First-principles data

Within HSE06 at r²SCAN's lattice, the (La_Al + H_i) complex in sapphire (Al2O3) (charge -1, C1 symmetry) is found to have a mean distance from H to 2 Al neighbours (for the defect's H, 80-site cell, one k-point) of 1.707 Å.
a vacant O site at the 180° domain wall lying in the (110) plane of the polar o-phase (Pca2₁) of Hf0.5Zr0.5O2 (with the tetragonal pattern reversed and the polar layers in register, cations ordered in planes that alternate along c, charge +2, defect at (0.25, 0.25, 0.25) of the non-polar parent's cell, 4-fold O site, one defect per 74 Å² of wall) was studied in PBEsol on r²SCAN+rVV10 geometries (remark: not checked against measurements; uncorrected for its images' field, which can attract the wall), where its binding energy to the wall (positive if they attract) equals 0.012 eV and its size of its energy difference between the two domains equals 0.148 eV.
a vacuum-separated HfO2 (100) slab containing 8 cation planes and constructed from the tetragonal structure (space group P42/nmc) (indexed on a 3.6 × 3.6 × 5.2 Å cell, at +1.5% biaxial strain, bare) was studied in HSE06 on r²SCAN+rVV10 geometries (remark: not checked against measurements; the film left that phase as it relaxed, and what it became depends on the search; the k-mesh can miss a band edge), where its ionisation energy (mean of both faces) equals 6.75 eV, its electron affinity (mean of both faces) equals 1.41 eV and its calculated band gap (counting any surface states) equals 5.34 eV.
Within r²SCAN+rVV10, the reaction Ru(tmm)(CO)3 → Ru(tmm)(CO)2* + CO (Ru(tmm)(CO)3 = tricarbonyl(trimethylenemethane)ruthenium) at a full inhibitor layer of butylphosphonic acid (bound by BuPO3H2 + OH* → PC4H10O3* + H2O; 1.4 per nm²) on amorphous WO3 with 4.1 OH per nm² (a model of tungsten's native oxide) (1.46 nm² cell) (remark: not checked against measurements; one patch of a glass that a learned potential made) is found to have a reaction energy (from the separated reactants to the adsorbed products) of 0.63 eV and a reaction energy (from the separated reactants to the separated products) of 0.86 eV.
the reaction TaHCl4(g) + e⁻ → TaHCl3⁺(g) + Cl(g) + 2e⁻ was studied in PBE0-D3(BJ)//ωB97X-D3(BJ) (remark: not checked against measurements), where its thermochemical threshold energy at 0 K equals 11.35 eV.
gaseous HfF3Cl⁻ (doublet, anion of: chlorotrifluorohafnium) was studied in ωB97X-D3(BJ), where its Hf-F distance (center to ligand) equals 1.966 Å, its Hf-Cl distance equals 2.470 Å, its smallest Cl-Hf-F angle equals 93 degrees, its largest Cl-Hf-F angle equals 154 degrees, its smallest F-Hf-F angle equals 94 degrees and its largest F-Hf-F angle equals 146 degrees.
Within LAK on r²SCAN geometries, an O atom (bonded to 2 In and 2 Zn; 3.70 Å from the defect) at an O vacancy (charge 0; the missing O was bonded to 1 In and 2 Ga; nearest metals Ga at 1.6 Å, Ga at 1.6 Å, In at 2.7 Å, Ga at 3.2 Å and Zn at 3.3 Å) in amorphous In-Ga-Zn-O (In:Ga:Zn = 2:1:2) (remark: such values missed their lab check; a learned potential made the glass) is found to have a quadrupole coupling C_Q of ¹⁷O of -3.13 MHz.
Within PBEsol ΔSCF on r²SCAN+rVV10 geometries, a surface Cu atom (bonded to 9 Cu, and to C of the adsorbate; 0.1 Å above the adsorbate-free surface's top heavy atom; Cu-Cu 2.50 to 2.59 Å, Cu-adsorbate C 2.40 Å; one of 2 alike) beside reacted Cr(CO)6 (split into C5CrO5 (on Cu) and CO (on Cu)) on Cu(111) (clean surface) (coverage 1.14 per nm²) (remark: its lab check passed, but had no case like this; other products may be lower) is found to have a core-level Cu 2p3/2 binding energy (from the Fermi level, calibrated to one measured line) of 932.66 eV and a core-level Cu 2p3/2 binding-energy shift (relative to the substrate's own line) of -0.15 eV.
Within B2GP-PLYP-D3(BJ)//ωB97X-D3(BJ), gaseous WMe4⁻ (doublet, anion of: tetramethyltungsten) is found to have an electronic energy of the quartet relative to the doublet of 0.44 eV.
Within PBE0-D3(BJ), the gas-phase reaction TeEtCl → TeCl + Et is found to have a Te-C distance to the leaving ligand in the reactant of 2.140 Å, a total Wiberg-Mayer bond order to the leaving ligand of 0.97, a relaxed force constant of the bond that breaks of 203 N/m, a Bader charge on the leaving ligand in the reactant of -0.14 e and an electronic dissociation energy to unrelaxed fragments of 273 kJ/mol.
A C atom (in C5H7O2; bonded to 3 H and C; one of 2 alike) of reacted acetylacetone (enol) (split into C5H7O2 (on Zr) and H (on O)) on hydroxylated monoclinic ZrO2(-111), with 4.5 bridging OH per nm² (coverage 0.75 per nm²) was studied in r²SCAN+rVV10 (remark: other products may be lower), where its shortest bond length C-H equals 1.09 Å, its longest bond length C-H equals 1.10 Å, its bond length C-C equals 1.50 Å and its height above the adsorbate-free surface's top heavy atom equals 1.5 Å.
Within ωB97M-V//ωB97X-D3(BJ), the gas-phase dissociative electron attachment e⁻ + SiMe2(iPr) → SiMe2 + iPr⁻ (remark: not checked against measurements) is found to have a thermochemical threshold energy at 0 K of 2.52 eV.
ZrCp(NMe2)3 adsorbed on β-Si3N4(0001) with 6.0 NH2 and 6.0 NH per nm² (coverage 0.67 per nm², intact) was studied in r²SCAN+rVV10, where its net Bader charge on the adsorbate equals 0.02 e and its vacuum level shift on adsorption equals -0.03 eV.
Within ωB97X-D3(BJ), gaseous MnI⁺ (sextet, cation of: manganese monoiodide) is found to have a Mn-I distance of 2.415 Å.
the gas-phase dissociative ionization e⁻ + Ti(NMe2)2(OH) → Ti(NMe2)2⁺ + OH + 2 e⁻ was studied in r²SCAN-D4//ωB97X-D3(BJ) (remark: not checked against measurements), where its thermochemical threshold energy at 0 K equals 10.95 eV.
Within r²SCAN-D4//PBE0-D3(BJ), the gas-phase reaction SbI3 + H2O → SbI2(OH) + HI (remark: not checked against measurements; the saddle lies below the separated products; the barrier from the reactants' complex may be much higher) is found to have an activation enthalpy at 298 K (one step, from separated reactants) of 50.8 kJ/mol.
A C_Al center in AlAs (charge -1, no free-carrier scattering, 1e20 defects/cm³) was studied in r²SCAN + T-matrix and Boltzmann transport (remark: this method missed its lab check on dopants that give free carriers; the defect's scattering is probably a little low), where its mean phonon-defect scattering rate (0.5 THz) equals 0.046 ns⁻¹, its mean phonon-defect scattering rate (1 THz) equals 0.84 ns⁻¹, its mean phonon-defect scattering rate (1.5 THz) equals 5.3 ns⁻¹, its mean phonon-defect scattering rate (2 THz) equals 22 ns⁻¹, its mean phonon-defect scattering rate (3 THz) equals 35 ns⁻¹ and its mean phonon-defect scattering rate (4 THz) equals 35 ns⁻¹.
An O atom (bonded to 1 Ga and 2 Zn; 3.43 Å from the defect) at an O vacancy (charge 0; the missing O was bonded to 1 Ga and 3 Zn; nearest metals Zn at 1.5 Å, Zn at 1.6 Å, Zn at 1.6 Å, Ga at 2.7 Å and In at 3.5 Å) in amorphous In-Ga-Zn-O (In:Ga:Zn = 1:2:1) was studied in LAK on r²SCAN geometries (remark: such values missed their lab check; a learned potential made the glass), where its quadrupole coupling C_Q of ¹⁷O equals 3.20 MHz.
Within detailed balance with unit sticking on rev-vdW-DF2, SiCl3F adsorbed on C49 TiSi2(021) with Si termination (a < c < b setting) (remark: this method missed its lab check on binding energies) is found to have a log10 of the desorption rate constant in s⁻¹ (200 °C) of 13.1, a log10 of the desorption rate constant in s⁻¹ (300 °C) of 13.5 and a log10 of the desorption rate constant in s⁻¹ (400 °C) of 13.8.
Within ωB97M(2) with measured sublimation enthalpies and rev-vdW-DF2's formation energy of the solid, the reaction IrF6(g) + 5/2 SiH3Cl(g) → IrSi(s) + 3/2 SiF4(g) + 5/2 H2(g) + 5/2 HCl(g) (remark: the same calculation in ωB97M-V missed its lab check) is found to have a reaction enthalpy at 298 K of -14.71 eV.
a shorted capacitor of wurtzite AlN (0001) between C-ended TaC(111) electrodes (8 cation planes thick, rock-salt TaC strained to fit the film, abrupt single-domain model, planes counted from the interface that the polarization points away from) was studied in r²SCAN+rVV10 (remark: not checked against measurements), where its density of states at the Fermi level in cation plane 1 equals 0.013 per eV per cation, its density of states at the Fermi level in cation plane 2 equals 0.00051 per eV per cation, its density of states at the Fermi level in cation plane 3 equals 3.6e-05 per eV per cation, its density of states at the Fermi level in cation plane 4 equals 6e-06 per eV per cation, its density of states at the Fermi level in cation plane 5 equals 5.9e-06 per eV per cation and its density of states at the Fermi level in cation plane 6 equals 4.4e-05 per eV per cation.
the dissociation of CHCCH* into CHC* and CH* on the Ni/Si-terminated NiSi(111) surface precovered with 10.4 Si atoms per nm² (1.16 nm² cell) was studied in harmonic transition-state theory on optB88-vdW//rev-vdW-DF2 (remark: the same calculation in rev-vdW-DF2 missed its lab check on clean surfaces' barriers; the surface itself rearranges), where its log10 of the forward rate constant in s⁻¹ (200 °C) equals -10.0, its log10 of the forward rate constant in s⁻¹ (300 °C) equals -5.9, its log10 of the forward rate constant in s⁻¹ (400 °C) equals -2.9 and its log10 of the backward rate constant in s⁻¹ (300 °C, per site at unit coverages) equals -6.8.
An In atom (neighbours O at 2.05, 2.08, 2.08 and 2.21 Å; nearest metal Ga at 3.08 Å; 2.44 Å from the defect) at an O vacancy (charge +1; the missing O was bonded to 2 In and 1 Ga; nearest metals Ga at 1.8 Å, In at 2.3 Å, In at 2.4 Å, Ga at 3.2 Å and In at 3.4 Å) in underdense amorphous InGaZnO4 of density 5.24 g/cm³ was studied in LAK on r²SCAN geometries (remark: not checked against measurements; a learned potential made the glass; the isotropic part lacks core polarization; this form is never the stable one in HSE06), where its isotropic ¹¹⁵In hyperfine coupling equals 96.0 MHz, its principal ¹¹⁵In hyperfine value (smallest in size) equals 90.0 MHz, its principal ¹¹⁵In hyperfine value (middle in size) equals 91.0 MHz and its principal ¹¹⁵In hyperfine value (largest in size) equals 108 MHz.
Within r²SCAN+rVV10 with HSE06 band edges, an Ar_i center in 2H-WSe2 (remark: a lower state may be missing) is found to have an only stable charge of 0.00 e.